r2SCAN run on tetragonal LaInGe2 (P4_2mc) finished: ρλ along the worst axis = 108 ×10⁻¹⁶ Ω m²
r2SCAN+rVV10 run on tetragonal HfTe (P4/nmm) finished: ρλ along the worst axis = 41.9 ×10⁻¹⁶ Ω m²
r2SCAN run on tetragonal LaScHfIr2 (I-4m2) finished: ρλ along the worst axis = 29.5 ×10⁻¹⁶ Ω m²
r2SCAN run on SrCa2Pd8Pt (R-3m) finished: ρλ along the worst axis = 35.5 ×10⁻¹⁶ Ω m²
r2SCAN run on orthorhombic Zr2ZnIn3 (Cmmm) finished: ρλ along the worst axis = 22.1 ×10⁻¹⁶ Ω m²
r2SCAN run on monoclinic Ca8Cu2Au (Cm) finished: ρλ along the worst axis = 27.2 ×10⁻¹⁶ Ω m²
r2SCAN run on tetragonal TiFeCo2Ir2Ga2 (P-4m2) finished: ρλ along the worst axis = 84.7 ×10⁻¹⁶ Ω m², spin polarization of the current = 100 %
r2SCAN run on tetragonal V4GaAl4 (I4/mmm) finished: ρλ along the worst axis = 30.0 ×10⁻¹⁶ Ω m²
r2SCAN run on Y5Ir4Au (P4/mmm) finished: ρλ along the worst axis = 21.1 ×10⁻¹⁶ Ω m²
r2SCAN run on Ba2Pd4Sn3As (P-4m2) finished: ρλ along the worst axis = 62.1 ×10⁻¹⁶ Ω m²
r2SCAN run on orthorhombic Y4Pt3Au (Pmm2) finished: ρλ along the worst axis = 29.7 ×10⁻¹⁶ Ω m²
r2SCAN run on monoclinic PdPt3Si4 (Pm) finished: ρλ along the worst axis = 20.3 ×10⁻¹⁶ Ω m²
r2SCAN run on hexagonal Gd2RhAl3 (P6_3/mmc) finished: ρλ along the worst axis = 49.6 ×10⁻¹⁶ Ω m²
r2SCAN run on orthorhombic Co3Ir5 (Cmmm) finished: ρλ along the worst axis = 15.9 ×10⁻¹⁶ Ω m²
r2SCAN run on MnPd3Ge2 (Pnma) finished: ρλ along the worst axis = 36.4 ×10⁻¹⁶ Ω m², spin polarization of the current = 51 %
r2SCAN run on trigonal Zr2Rh3Zn (P-3m1) finished: ρλ along the worst axis = 14.8 ×10⁻¹⁶ Ω m²